{"formula": "Zn2TiO4 (dizinc titanate)", "sg": "P4122, no. 91", "lab value": "Zn2TiO4 (spinel, Fd-3m): density = 5.32 g/cm³ (X-ray density)", "xc": "r²SCAN", "volumetric mass density [g/cm^3]": 5.34, "ΔE vs. competing phases [meV atom⁻¹]": 12, "cohesion energy [eV/atom]": 5.07}
{"formula": "ZnAs2 (zinc diarsenide)", "sg": "I41/amd, no. 141", "lab value": "ZnAs2 (orthorhombic): density = 5.08 g/cm³", "xc": "r2SCAN+rVV10", "volumetric mass density [g/cm^3]": 5.31, "cohesion energy [eV/atom]": 2.72, "D(E_F) [per eV per atom]": 0.249}